First-principles data

crystal & space group & case & theory & result & measured \\
\hline
Mg49Ge17Bi6Sb4 & F-43m & temperature: 300 & Boltzmann equation in PET-MAD, on a structure that the potential relaxed and DFT didn't & mean lattice thermal conductivity at 300 K by the Boltzmann equation in a learned potential 0.94 W/(m K); lattice thermal conductivity in its best direction at 300 K by the Boltzmann equation in a learned potential 0.94 W/(m K); lattice thermal conductivity in its worst direction at 300 K by the Boltzmann equation in a learned potential 0.94 W/(m K); ratio of the best direction's lattice thermal conductivity to the worst's at 300 K by the Boltzmann equation in a learned potential 1.00; mean lattice thermal conductivity with one isotope of each element at 300 K by the Boltzmann equation in a learned potential 0.94 W/(m K); mean width of the phonons, as a share of their frequency, at 300 K by the Boltzmann equation in a learned potential 2.46 % & - \\
Al2GeSe & P-4m2 & - & HSE06 with spin-orbit coupling where it matters, at 300 K & density-of-states mass of the holes in HSE06 0.57 mₑ & - \\
ThMnB4 & Pbam & (010) face & DFT (r2SCAN) & work function 3.8 eV & - \\
OsGa2 & Fddd & temperature: 300 & Boltzmann equation in PET-MAD, on a structure that the potential relaxed and DFT didn't & share of the lattice thermal conductivity that is tunnelling between modes at 300 K by the Boltzmann equation in a learned potential 3.04 %; share of the heat-carrying phonons' scattering that is by four-phonon collisions at 300 K by the Boltzmann equation in a learned potential 6.6 %; free path beyond which half of the heat is carried at 300 K by the Boltzmann equation in a learned potential 26.6 nm; lattice thermal conductivity along a at 300 K by the Boltzmann equation in a learned potential 6.80 W/(m K); lattice thermal conductivity along b at 300 K by the Boltzmann equation in a learned potential 8.27 W/(m K); lattice thermal conductivity along c at 300 K by the Boltzmann equation in a learned potential 10.17 W/(m K) & - \\
HfPo7O16 & C2/c & - & r2SCAN, harmonic & lowest optical phonon at Γ (negative if imaginary) by r2SCAN -44 cm⁻¹; highest phonon at Γ without the LO shift by r2SCAN 773 cm⁻¹; lowest phonon among the waves that double the cell (negative if imaginary) by r2SCAN -16 cm⁻¹; most imaginary phonon (negative, or 0 if there is none) by r2SCAN -44 cm⁻¹; top of the phonon spectrum by r2SCAN 774 cm⁻¹ & - \\
Rb3KAu3Br & R-3m & carriers: holes & full matrix elements in PBEsol, on HSE06's bands & hole mobility from full matrix elements 110 cm²/(V s) & - \\
ZrNb7 & Im-3m & - & anisotropic Eliashberg theory in PBEsol & superconducting temperature by anisotropic Eliashberg theory 16.8 K & - \\
KCa3GaAl2Ge3O14 & P1 & - & r2SCAN+rVV10 & volume 13 Å³ per atom & - \\
KNa3Ta4Si8O28 & P1 & - & DFT (r2SCAN) & volume 14 Å³ per atom & - \\
MgGa2GeSb4 & I-42m & temperature: 600, bands: hse06, carriers: electrons, doping: 19 & perturbation theory (r2SCAN) & electronic permittivity, as AMSET was given it 14.7 & - \\
CaSiTeO6 & P-6c2 & - & DFT (r2SCAN) & shear modulus 62 GPa; Young's modulus 160 GPa & - \\
MnAl3Sb3Se & Pmm2 & - & hybrid DFT (HSE06) & formation energy -0.4 eV per atom & - \\
AgAuInGaTe3Se & P1 & - & DFT (r2SCAN) & density 6.41 g/cm³; cohesive energy 2.96 eV/atom & - \\
MoTc2Ga & P42/mmc & spin-orbit: if heavy & r2SCAN with the coupling to phonons & Sommerfeld coefficient γ in r2SCAN, with any correction for spin-orbit coupling 8.72 mJ/(mol K²) & - \\
NiV2O6 & C2/m & - & r2SCAN+U & lowest optical vibration at Γ 137 cm⁻¹ & - \\
Cs4Mg3Hg3Te8 & I222 & - & r2SCAN+rVV10 & net magnetic moment 0.0 μB per atom & - \\
Zn2Pt3O8 & R3m & - & DFT (r2SCAN) & volume 12 Å³ per atom & - \\
LiThAgAs2 & P3m1 & - & HSEsol & static dielectric constant 21 & - \\
NbF4 & I4/mmm & (001) surface & r2SCAN+rVV10 & surface energy 0.2 J/m² & - \\
Be2GeSiN4 & C2221 & - & Boltzmann equation in the hybrid HSE06 & share of the lattice thermal conductivity that is tunnelling between modes at 300 K by the Boltzmann equation in HSE06 0.32 %; ratio of the best direction's lattice thermal conductivity to the worst's at 300 K by the Boltzmann equation in HSE06 1.37; lattice thermal conductivity in its worst direction at 300 K by the Boltzmann equation in HSE06 58.72 W/(m K); mean width of the phonons, as a share of their frequency, at 300 K by the Boltzmann equation in HSE06 0.41 %; mean lattice thermal conductivity in HSE06 at 300 K 68.3 W/(m K) & - \\
wurtzite ZnO & - & - & r2SCAN, Reuss's bound at 300 K & Reuss bulk modulus at 300 K by r2SCAN 145.7 GPa & bulk modulus = 141.1 GPa (zincite, adiabatic) \\
AgTe4 & C2 & temperature: 600, bands: hse06, carriers: electrons, doping: 19 & r2SCAN's bands fitted to HSE06's (with spin-orbit coupling) & band gap of the bands used, in HSE06 with spin-orbit coupling 0.56 eV & - \\
MgZnSi2P4 & Pc & - & r2SCAN+rVV10 & formation energy -0.4 eV per atom & - \\
Cu10Mn2S7 & Cc & - & DFT (r2SCAN) & density 5.32 g/cm³; energy above competing phases 27 meV/atom; cohesive energy 3.86 eV/atom & - \\